Calculated properties

NiRhF4 (space group P-1)
functional: HSE06
theoretical least direct gap: 3.08 eV

CaNi4Sn (space group F-43m)
functional: r2SCAN
interband ε2 (0.5 eV): 95
interband ε2 (0.75 eV): 60
interband ε2 (1 eV): 51
interband ε2 (1.25 eV): 40
interband ε2 (1.5 eV): 22
interband ε2 (2 eV): 11

C12H17FN2O3 (space group P-1)
functional: r²SCAN+rVV10 shifted to the HSE06 gap
refractive index at 589 nm (at 39° from c): 1.52
refractive index at 589 nm (at 34° from a): 1.70
refractive index at 589 nm (at 36° from b): 1.86

C13H15ClINO2 (space group P-1)
functional: r²SCAN+rVV10
volume: 10.5 Å³ per atom

K2MnI2Cl2 (space group C2/m)
functional: r²SCAN+U+rVV10
electron mass (along b): 1.0 m_e
electron mass (at 6° from c): 11 m_e
electron mass (at 6° from the normal to the bc plane): 22 m_e

Mn3Sc3Se8 (space group R-3m)
functional: r2SCAN
distance to the next valence band of its spin: 0.00 eV

C4H7InO5 (space group Cmcm)
functional: r²SCAN+rVV10 shifted to the HSE06 gap
onset of direct absorption at 1 per μm: 6.91 eV
theoretical onset above band gap: 0.64 eV
onset of direct absorption at 10 per μm: 7.18 eV
direct absorption at 589 nm: 0.00 per μm
efficiency of an ideal solar cell 0.5 μm thick by direct absorption: 0.0 %

C14H14S2 (space group P21)
functional: r²SCAN+rVV10
elastic constant (C44): 3.3 GPa
elastic constant (C55): 4.6 GPa
elastic constant (C66): 4.3 GPa
elastic constant (C15): 2.2 GPa
elastic constant (C25): 0.3 GPa
elastic constant (C35): -3.5 GPa

SrYRh2 (space group P4/mmm)
functional: r2SCAN
interband ε2 (0.5 eV): 25
interband ε2 (0.75 eV): 37
interband ε2 (1 eV): 29
interband ε2 (1.25 eV): 16
interband ε2 (1.5 eV): 11
interband ε2 (2 eV): 9.3

Hf3Ti (space group Imm2)
functional: r2SCAN
permittivity at 633 nm (ε1): 2.2
permittivity at 633 nm (ε2): 29

Tm2Pt (space group Pnma)
functional: r2SCAN
resistivity times mean free path along worst axis: 39.2 ×10⁻¹⁶ Ω m²

Ta4V2C3As3 (space group C2/c)
functional: r2SCAN
plasma frequency: 2.35 eV
rms Fermi velocity: 2.46 ×10⁵ m/s
resistivity times mean free path: 23.8 ×10⁻¹⁶ Ω m²
lowest plasma frequency: 2.22 eV
highest plasma frequency: 2.41 eV
resistivity times mean free path along best axis: 22.3 ×10⁻¹⁶ Ω m²

Cs4SmTb3Se8 (space group R-3m)
functional: r²SCAN+rVV10
hole mass (in the ab plane): 0.52 m_e
hole mass (along c): 3.7 m_e

RhSbO4 (space group P21/c)
functional: r²SCAN shifted to the HSE06 gap
refractive index at long wavelengths: 2.34
electronic permittivity: 5.50
refractive index at 589 nm: 2.48
birefringence at long wavelengths: 0.189
birefringence at 589 nm: 0.203
onset of direct absorption at 1 per μm: 2.55 eV

Y6Ge3TeSe2 (space group C2/m)
functional: r²SCAN+rVV10
electrons per atom (filled shells, Y 4d): 2.0
electrons per atom (filled shells, Ge 4s): 1.4
band centre from the Fermi level (filled shells, Ge 4s): -7.80 eV
electrons per atom (filled shells, Ge 4p): 3.3
band centre from the Fermi level (filled shells, Ge 4p): -1.35 eV
electrons per atom (filled shells, Te 5s): 1.6

Sr2Au4Zn3Ge (space group P-4m2)
functional: r2SCAN
unscreened plasma energy of free electrons: 4.26 eV
least unscreened plasma energy over polarisations: 2.79 eV
lowest plasmon: 8.95 eV
plasmonic quality −ε1/ε2 at 633 nm: 0.87
sunlight absorbed by an opaque piece: 29 %
daylight through a 10 nm film: 25 %

SrMg2Ga2N4 (space group Cm)
functional: r2SCAN
electron density of states mass: 0.23 m_e
effective density of conduction states at 300 K: 2.7e+18 per cm³
distance to the next conduction band: 1.82 eV
hole mass: 2.4 m_e
hole density of states mass: 4.0 m_e
effective density of valence states at 300 K: 2e+20 per cm³

CdBeTe2 (space group Cm)
functional: r²SCAN+rVV10
elastic constant (C44): 26.8 GPa
elastic constant (C55): 24.8 GPa
elastic constant (C66): 17.7 GPa
elastic constant (C15): 1.7 GPa
elastic constant (C25): 5.1 GPa
elastic constant (C35): -8.1 GPa

SrCoNiSi2 (space group I-4m2)
functional: r2SCAN
bulk modulus: 72 GPa

silver(II) fluoride (AgF2) (space group Pbcn)
functional: r²SCAN+rVV10 shifted to the HSE06 gap
refractive index at 589 nm (along a): 1.95
refractive index at 589 nm (along b): 2.38
refractive index at 589 nm (along c): 3.13

ScZrZn6 (space group Amm2)
functional: r2SCAN
permittivity at 633 nm (ε1): -2.7
permittivity at 633 nm (ε2): 16

La5Sn3 (space group P63/mcm)
functional: r2SCAN
mean Bader basin volume (La): 28.8 Å³
mean Bader basin volume (Sn): 44.4 Å³

CdMn2Br6 (space group C2/m)
functional: r²SCAN+U+rVV10
mean Bader charge (Cd): 1.08 e
mean Bader charge (Mn): 1.35 e
mean Bader charge (Br): -0.63 e

PTO (PbTiO3) (space group P21/c)
functional: r2SCAN
electron density of states mass: 0.90 m_e
effective density of conduction states at 300 K: 2.1e+19 per cm³
distance to the next conduction band: 0.21 eV
hole mass: 1.3 m_e
hole density of states mass: 1.9 m_e
effective density of valence states at 300 K: 6.8e+19 per cm³